zinc-blende SiGe, W(Si), atomically ordered alloy, global-minimum geometry for each charge state q by HSE06 (remark: the same atoms are lower as another defect; the spin is unsure; not checked against measurements) → ΔE^f (q = -1, EF = Ev, hydrostatic, ΔV/V0 = -1.5%) 54 meV, ΔE^f (q = -1, EF = Ev, hydrostatic, ΔV/V0 = +1.5%) -53 meV, strain-induced shift in formation energy for the lowest-energy defect orientation, uniaxial stress along [110], -1% strain, q = -1, EF = E_VBM -63 meV, strain-induced shift in formation energy for the lowest-energy defect orientation, uniaxial stress along [110], +1% strain, q = -1, EF = E_VBM -74 meV
Al(CH3)3 adsorbed on Al-terminated Al3Ta(110) precovered with 8.6 CH3 per nm², 1.4 nm² cell by optB88-vdW//rev-vdW-DF2 (remark: the same calculation in rev-vdW-DF2 missed its lab check on clean surfaces; an adsorbed state may be short-lived; it may split as it lands; the layer has a lower arrangement that the search missed; it binds differently on the clean surface) → adsorption energy penalty vs. the clean surface (positive = weaker binding) 0.48 eV
gas-phase protolysis Mo((CH3)3CN)2(N(CH3)2)2 + HI → Mo((CH3)3CN)2(N(CH3)2)I + HN(CH3)2 by r2SCAN-D4//ωB97X-D3(BJ) (remark: the same calculation in ωB97M-V missed its lab check on transition metals' reaction enthalpies) → reaction enthalpy ΔHr (298 K) -84.6 kJ/mol
amorphous In-Ga-Zn oxide (In:Ga:Zn = 3:1:1), Ga atom (with a share of the trapped electrons; neighbours O at 1.89, 1.91 and 1.93 Å; nearest metal Zn at 2.43 Å; 4.11 Å from the defect) at interstitial H (charge -1; as a hydroxyl; nearest metals In at 2.6 Å, Zn at 2.8 Å, In at 2.8 Å, In at 2.9 Å and In at 3.0 Å) by LAK on r2SCAN geometries (remark: such values missed their lab check; a learned potential made the glass; it may ionize in a larger cell; metals trap two of the electrons, and in HSE06 such forms are almost never as stable as charge +1; includes a lasting rearrangement of the glass) → NQCC C_Q for Ga-71 -22.6 MHz, ηQ 0.40
Si2N2O [Cmc21], Ge on Si's site, net spin 0 μB at charge 0 and 1 μB at charge -1 by HISS (remark: one charge is never the lowest (negative U); from an extrapolated curve; such barriers missed their lab check, and real ones can be far lower) → classical barrier for electron capture at charge state 0 (configuration-coordinate diagram) 0.33 eV, non-radiative electron-capture barrier by Marcus theory, starting from charge state 0 0.31 eV, Eb (Marcus), hole capture, q = -1 2.04 eV
the reaction AlCl* → Al* + Cl* on Al/Cu-terminated η2-CuAl(001) (axes b < c < a) by rev-vdW-DF2 → stretched Al-Cl bond length in the TS geometry (bond breaking) 3.21 Å, modulus of the imaginary harmonic frequency of the transition structure on a rigid slab 64 1/cm, net Bader charge of the adsorbate at the transition state -0.53 e, ZPE difference between transition state and initial state -0.01 eV
amorphous In-Ga-Zn oxide (In:Ga:Zn = 4:1:1), O atom (bonded to 2 In, 1 Ga and 1 Zn; 3.65 Å from the defect) at an O vacancy (charge +2; the missing O was bonded to 2 In and 1 Ga; nearest metals In at 2.5 Å, Ga at 2.6 Å, In at 2.6 Å, In at 3.2 Å and In at 3.5 Å) by r2SCAN (remark: such values missed their lab check; a learned potential made the glass; the sign means little, as η is near 1) → C_Q(¹⁷O) -1.66 MHz, ηQ 0.94
amorphous oxide of In and Ga in the atomic ratio 1:5, O atom (bonded to 1 In and 2 Ga; 3.31 Å from the defect) at an O vacancy with one H 2.8 Å away (charge -1; as H on metal; the missing O was bonded to 3 Ga; the metals nearest to the vacant site are Ga at 1.5 Å, Ga at 1.7 Å, Ga at 2.2 Å, Ga at 3.2 Å and Ga at 3.3 Å) by LAK on r2SCAN geometries (remark: such values missed their lab check; a learned potential made the glass; metals trap two of the electrons, and in HSE06 such forms are almost never as stable as charge +1) → C_Q(¹⁷O) 6.24 MHz
CoCp2 adsorbed on hydroxylated β-Ga2O3(010), with 5.8 terminal OH and 5.8 bridging OH per nm², 0.73 intact molecules per nm² by HSE06-D3//r2SCAN+rVV10 (remark: not checked against measurements) → adsorption energy, negative when adsorption is favourable -0.88 eV
rutile SnO2 [P42/mnm], Co on Sn's site, charge 0, spin 1/2, about D2h symmetry, nucleus: O with 1 Co at 1.92 Å and 2 Sn at 2.11 Å, 1.92 Å from the atom with the most spin, mean of 2 alike by r2SCAN on HSE06 geometries → ¹⁷O nuclear quadrupole coupling e²Qq/h 6.73 MHz, Voronoi atomic spin population ρ 0.052 electrons
bare MgO(100) slab, recoil ejection of Mg from the surface, one run with a 18.21 eV kick on the Mg atom 0.04 Å under the highest atom, 5-fold Mg-O bonded to the surface, 50° from the outward normal at a random open azimuth, 1.41 nm² surface cell at 0 K by r2SCAN molecular dynamics → m(Mg) within the atomic spheres at t = 60.93 fs 0.16 μB, m(Mg) within the atomic spheres at t = 80.39 fs 0.10 μB, m(Mg) within the atomic spheres at t = 106.52 fs 0.08 μB
single Ti atom adsorbed on the Rh(111) surface at a biaxial tensile strain of 1.5% by PBEsol (remark: not checked against measurements) → ΔE_hop, easy direction 0.319 eV
Rh-site Ni at the [1-10] symmetric tilt Σ3 (112) grain boundary in CsCl-type RhAl, solute swapped for a Rh atom 1.4 Å from the plane of the boundary, one per 0.87 nm² of boundary area by r2SCAN (remark: not checked against measurements) → solute binding energy relative to a substitutional site in bulk RhAl, negative if bound -0.40 eV
hexagonal BN, C(N)-Mg(B) complex, at the measured lattice, charge +1, spin 1/2, about Cs symmetry, nucleus: C with 2 B at 1.49 Å and 1 Mg at 2.10 Å, part of the defect, 2.69 Å from the atom with the most spin by DD-PBE0 on HSE06 geometries → isotropic ¹³C hyperfine coupling constant 27.9 MHz, ¹³C anisotropic hyperfine parameter b (A∥ = a + 2b) -35.9 MHz, Voronoi atomic spin population ρ -0.107 electrons
ZrHfO4 [Pc], Ge(Hf), spin magnetic moments of 1 and 0 μB in charge states +1 and 0, respectively by DD-r2SCAN (remark: the host also self-traps holes; from an extrapolated curve; such barriers missed their lab check, and real ones can be far lower) → classical h⁺ capture barrier (CCD curve crossing, q_initial = 0) 0.01 eV, Eb (Marcus), hole capture, q = 0 0.02 eV
interstitial hydrogen near the interfaces of SiO2 with the two polar faces of Al0.25Ga0.75N, 1.5 Å into the amorphous SiO2 from interface 1, the metal face, (0001), of Al0.25Ga0.75N against SiO2, bonded to 1 N at charge +1, bonded to 1 Al at charge -1, Fermi level at the VBM of Al0.25Ga0.75N, against H2 molecules by HISS (remark: one site in one model; not checked against measurements) → formation energy of the defect with charge q = -1 3.47 eV
otherwise unpassivated Ge(001)-(2×1), reaction AsH2* → AsH* + H* (decomposition of an adsorbed fragment; the group's H moves to a surface Ge atom that is bonded to its site, and its As atom bonds to a surface Ge atom that is bonded to its site) at neighbouring atoms of two dimers in one row (Ge-AsH2 and Ge-H), periodic surface cell, 2.56 nm² by rev-vdW-DF2//r2SCAN+rVV10 (remark: r2SCAN+rVV10 missed its lab check on barriers) → ΔE‡ 0.49 eV, reverse barrier 0.66 eV
V_O defect in amorphous In2O3, sample average by HSE06 + transition-state theory with r2SCAN prefactors (remark: a learned potential made the glass; not checked against measurements; some of HISS's saddles weren't converged) → log₁₀(D / cm² s⁻¹) at 100 °C for EF = E_CBM, including trapping at q = 0 -17.4, log₁₀(D / cm² s⁻¹) at 200 °C for EF = E_CBM, including trapping at q = 0 -13.9
amorphous In-Ga-Zn-O (In:Ga:Zn = 3:2:1), In atom (bonded to 6 O at 2.11 to 2.23 Å), quenched structure 5, no defects by r2SCAN with semicore states (remark: such values missed their lab check, which had only other elements; a learned potential made the glass; the sign means little, as η is near 1) → nuclear quadrupole interaction constant C_Q(¹¹⁵In) 67 MHz
α-quartz SiO2 [P3221], C(O)-K(i) complex, spin state with total moment 2 μB for defect charge +1 and 1 μB for defect charge 0, metastable form of the defect at charge +1 by r2SCAN (remark: one vibration describes it poorly; such values missed their lab check) → effective vibrational energy ħΩ of the charge +1 state along the +1/0 configuration coordinate 25 meV, SHR in charge state 0, from the geometry of charge state +1 31, effective vibrational energy ħΩ of the charge 0 state along the +1/0 configuration coordinate 34 meV, luminescence band width at 0 K for capture of an electron by the defect with charge +1 0.49 eV
AlCl3 on Al/Ni-terminated NiAl(110) with preadsorbed Cp (3.7 nm⁻²), cell cross-section 1.64 nm^2 by RPBE//rev-vdW-DF2 (remark: the same calculation in rev-vdW-DF2 missed its lab check on clean surfaces; an adsorbed state may be short-lived) → surface binding energy of the adsorbate, Eb (negative if bound) -0.43 eV
elementary step cyclo[C(CH2O)CHCHCHCH]* → cyclo[C(CHO)CHCHCHCH]* + H* on the Ir(100) surface by rev-vdW-DF2 (remark: this method missed its lab check) → activation energy from the adsorbed reactant 0.70 eV
β-Si3N4, Ir(i), charge -3, atom: Si with 4 N at 1.81 to 1.91 Å and 1 Ir at 2.40 Å, 2.4 Å from the defect by r2SCAN ΔSCF (remark: such values missed their lab check; the frozen core may make Si's shifts 10 to 20% too large) → binding-energy shift of the Si 2p photoemission peak from its position in the defect-free material -2.17 eV, initial-state contribution to the Si 2p core-level shift relative to the perfect crystal -1.67 eV, final-state contribution to the Si 2p core-level shift relative to the perfect crystal -0.50 eV
transition structure for formation of AlH2(C2H5) and SiH3CH2CH3 via gas-phase ligand exchange of AlH(C2H5)2 with SiH4, on the singlet potential energy surface by ωB97X-D3(BJ) → magnitude of ν_imag 369 1/cm, length of the extra aluminum-silicon bond connecting the two reaction partners 2.61 Å, Mayer bond order for the additional inter-reactant Al-Si bond 0.33, sum of Hirshfeld atomic charges Σq over the fragment from reactant 1 0.05 e
HfO2 on (001)-oriented Si, O atom (bonded to 3 Hf at 2.10 to 2.20 Å; 2.5 Å from the defect's centre; 2.4 Å into the amorphous HfO2 from the interface) at a Si dangling bond (backed by three Si) with added OH (charge 0; 0.5 Å into the amorphous HfO2 from the interface) in a stack by r2SCAN ΔSCF on HSE06 geometries (remark: atoms' shifts narrowly missed their lab check; one small model of the interface) → O 1s core-level shift (CLS) referenced to the same atom in the defect-free cell 0.32 eV
melt-quenched amorphous InGaZnO4 (quench rate 270 K/ps), interstitial H (charge 0; as H on metal; nearest metals Zn at 1.7 Å, Ga at 2.4 Å, Zn at 2.5 Å, Ga at 2.8 Å and In at 3.0 Å) by HSE06 (remark: not checked against measurements; a learned potential made the glass; the structure isn't a minimum in HSE06) → −U/2 with U = E(q+1) + E(q−1) − 2E(q), positive if this form is never stable, counting only the hydride at -1 2.03 eV
diamond cubic Si [Fd-3m], Bi on Si's site next to interstitial C, in its lowest form at each charge by DD-r2SCAN → lowest principal elastic dipole moment at charge +1 and EF = Ev (positive sign: defect expands the lattice) 6.1 eV, intermediate principal value of the elastic dipole tensor (positive = expansive) for charge state +1, Fermi level at the VBM 13.9 eV, highest principal component of the elastic dipole tensor, P_max (charge state +1, Fermi level at the valence band maximum, positive for expansion of the host) 25.4 eV
rhombohedral Bi2Te3 [R-3m], Ni(i), atoms exchanged with reservoirs of the pure elements by rev-vdW-DF2 with HSE06 band edges (remark: a lower state may be missing; not checked against measurements) → defect formation energy with EF halfway between the VBM and CBM 0.72 eV, equilibrium charge state for a mid-gap Fermi level 0.00 e
the reaction Al(C2H5)(Cp)* → Al(C2H5)* + (Cp)* on Al-terminated D023-ZrAl3(110) by rev-vdW-DF2 (remark: this method missed its lab check; no saddle, as the path falls straight to the products; the top lies below the separated reactants or products) → energy barrier of the proposed pathway from the adsorbed reactant -0.09 eV
aqueous reaction Si(NH2)2NH(SiH2NH)3 (ring cluster model of silicon nitride) + H3PO4 with Si–N cleavage at Si(NH2)2-NH, microsolvated by 3 extra waters, 1 mol/L etchant, associative route by ωB97M-V/SMD//B3LYP-D4 (remark: this method missed its lab check) → Gibbs free energy of association of the separated reactants into the reactant complex at 25 °C -13.1 kJ/mol, free energy of the Si–O bond-forming transition state TS1 relative to the isolated reactants at 25 °C 18.9 kJ/mol, free-energy difference at 25 °C (first intermediate, an adduct, minus separated reactants) -28.3 kJ/mol, free energy of the hydrogen-transfer transition state TS2 with respect to the isolated reactants at 25 °C -27.7 kJ/mol, G(INT2, adduct) − G(separated reactants) at 25 °C -38.0 kJ/mol, free energy of the third transition state (Si-N bond breaking) with respect to the isolated reactants at 25 °C -20.1 kJ/mol
SiHCl3(ads) → SiHCl2(ads) + Cl(ads) on tetragonal MoSi2(112) (Si termination, Si precoverage 16.9 nm⁻²), cell cross-section 1.24 nm^2 by r2SCAN+rVV10//rev-vdW-DF2 (remark: the same calculation in rev-vdW-DF2 missed its lab check on clean surfaces' barriers; the layer has a lower arrangement that the search missed; the surface itself rearranges; counts from the reactant's rearranged layer; the top may be too high, as its layer is in a higher form than the reactant's) → transition-state energy referenced to the vapor-phase reactant 0.22 eV, ΔΔE_TS (covered − clean, each vs. gas phase) -0.06 eV
amorphous In-Ga-Zn-O (In:Ga:Zn = 1:4:1), Ga atom (neighbours O at 1.84, 1.85 and 1.86 Å; H at 1.67 Å; nearest metal Zn at 2.94 Å; 1.67 Å from the defect) at an O vacancy holding one H (charge +1; as H on metal; the missing O was bonded to 3 Ga; nearest metals Ga at 1.7 Å, Ga at 1.9 Å, Ga at 2.4 Å, Ga at 3.6 Å and Ga at 3.8 Å) by r2SCAN ΔSCF (remark: not checked against measurements; a learned potential made the glass; without the cell's charged background, about 0.2 eV higher per unit of positive charge) → ΔBE(Ga 2p) relative to the Ga mean in the defect-free film 0.36 eV